Simulation summary

Tl2ZrO3 (P21/m) by DFT (r2SCAN) → bulk modulus B 21 GPa
orthorhombic BaZnF4(010)/tetragonal ZnSnAs2(110) interface by r2SCAN+rVV10 → work of separation 0.576 J/m^2, shortest interatomic distance across the interface 2.27 angstrom, interfacial dipole -1.06 eV
Fd-3m SrPd2(100) on R-3m RbLaS2(10-14) by r2SCAN+rVV10 with HSE06 band edges (remark: this method failed a lab check: a barrier's change between two metals on one substrate) → electron injection barrier 0.746 eV, hole injection barrier 2.68 eV
trigonal Pd3P2S8(0001) on top of trigonal BiPO4(0001) by r2SCAN+rVV10 with HSE06 band edges → valence band offset ΔE_v (positive if lower in BiPO4) 0.469 eV, conduction band offset ΔE_c (positive if lower in BiPO4) -2.09 eV
In0.0625Ga0.9375P/Al0.8125Ga0.1875P heterostructure, (001) orientation, at the in-plane lattice constant of Al0.8125Ga0.1875P by HSE06 + spin-orbit coupling → conduction band offset ΔE_c (positive if lower in In0.0625Ga0.9375P) -0.474 eV, valence band offset ΔE_v (positive if lower in Al0.8125Ga0.1875P) 0.511 eV, theoretical E_g(In0.0625Ga0.9375P) 2.21 eV, theoretical E_g(Al0.8125Ga0.1875P) 2.24 eV
cubic LaTe(100)/cubic RhSi(100) interface by r2SCAN+rVV10 → work of separation 2.02 J/m^2, shortest interatomic distance across the interface 2.79 angstrom, work function of LaTe minus that of RhSi -1.84 eV
rock-salt MgO(100)/tetragonal Ba2ZnN2(001) interface by r2SCAN+rVV10 → work of separation 0.630 J/m^2, shortest interatomic distance across the interface 2.34 angstrom, interfacial dipole 1.80 eV
hexagonal Mg(10-11)/rhombohedral CdCN2(01-12) interface by r2SCAN+rVV10 → shortest interatomic distance across the interface 2.03 angstrom, interfacial dipole 0.131 eV
Rh(001) on top of scheelite-type BaWO4(101) by r2SCAN+rVV10 with HSE06 band edges → electron injection barrier 2.58 eV
trigonal BaMg2Bi2(0001)/tetragonal BaTiO3(100) interface by r2SCAN+rVV10 → work of separation 1.38 J/m^2, shortest interatomic distance across the interface 2.04 angstrom, interfacial dipole -0.446 eV
tetragonal CoPt(101)/grossite CaAl4O7(100) interface by r2SCAN+rVV10 → shortest interatomic distance across the interface 1.91 angstrom, interfacial dipole 1.60 eV
cubic K2SiF6(110) on top of cubic GaAs(110) by r2SCAN+rVV10 with HSE06 band edges → valence band offset ΔE_v (positive if lower in GaAs) -6.11 eV, conduction band offset ΔE_c (positive if lower in GaAs) 2.79 eV